First-principles data

compound; symmetry; system; method; volume [Å³/atom]
Ge5SSeTe3; Cm; +2% biaxial strain in the (001) plane; DFT-r2SCAN; 27